| compound | symmetry | functional | result |
|---|---|---|---|
| HLaNiSi | P4/nmm | r2SCAN | average interband ε₂ between 800 and 2500 nm 14 |
| CuInSm | P$\bar{6}$2m | r2SCAN | B$_0$ 79 GPa |
| Sc6Si2AsSe3 | C2/m | r2SCAN | mean Bader effective charge Q$_B$ of Sc 1.63 e; mean Bader effective charge Q$_B$ of Si -1.89 e; mean Bader effective charge Q$_B$ of As -1.76 e; mean Bader effective charge Q$_B$ of Se -1.41 e |
| Cs$_2$IrNiO$_6$ | P$\bar{3}$m1 | r2SCAN+U | mean Bader effective charge Q$_B$ of Cs 0.91 e; mean Bader effective charge Q$_B$ of Ni 1.46 e; mean Bader effective charge Q$_B$ of Ir 2.17 e; mean Bader effective charge Q$_B$ of O -0.91 e |
| Y2Ir2Cu | Immm | r2SCAN | reflectance at 450 nm 49 %; reflectance at 550 nm 46 %; reflectance at 633 nm 48 %; reflectance at 650 nm 49 % |
| Ba$_3$Hf$_2$Se$_7$ | I4/mmm | HSE06 | computed VBM–CBM gap 0.98 eV |
| Al$_2$CrGaS$_6$ | C2/c | r2SCAN | μ$_{0M}$ 0.18 T |
| FO$_5$SeSrV | Pbca | HSE06 | computed VBM–CBM gap 4.49 eV |
| As$_2$ScZr | I4$_1$/amd | r2SCAN | reflectance at 450 nm 40 %; reflectance at 550 nm 37 %; reflectance at 633 nm 34 %; reflectance at 650 nm 34 % |
| Ni$_3$Si$_2$Y | P6$_3$/mmc | r2SCAN | abs. cross section per particle volume (small sphere in water, 400–700 nm) 24 μm²/μm³; abs. cross section per particle volume (small sphere in water, 700–1350 nm) 5.6 μm²/μm³ |
| LuCo2CmO6 | Pmc21 | r2SCAN+U | size of the spin moment μ$_S$ per curium atom with spin-orbit interaction included 6.14 μB |
| HgCdI2 | R3m | r2SCAN+rVV10 | electron DOS effective mass 0.94 m_e; effective density of states for electrons at room temperature 2.3e+19 cm⁻³; energy separation to the next conduction band 1.49 eV; effective mass of a hole (m*$_h$) 1.4 m_e; density-of-states mass m$_d$* for holes 7.5 m_e; effective density of states at the valence band edge at room temperature 5.2e+20 cm⁻³ |
| AgPmS$_3$Sr | P2$_1$/m | r2SCAN | E$_{form}$ -1.84 eV atom⁻¹ |
| Ca$_2$Cu$_4$Ge$_3$Pd | P$\bar{4}$m2 | r2SCAN | minimum Cu–Ge interatomic distance 2.36 Å; minimum Pd–Cu interatomic distance 2.50 Å; minimum Ca–Cu interatomic distance 3.12 Å |
| CaCuIrSi$_2$ | I$\bar{4}$m2 | r2SCAN | width of the energy range where the principal components of Re ε differ in sign 0.00 eV; average interband ε₂ between 800 and 2500 nm 37 |
| Cs3LiHg2F9 | P-3m1 | HSE06 | computed VBM–CBM gap 0.00 eV |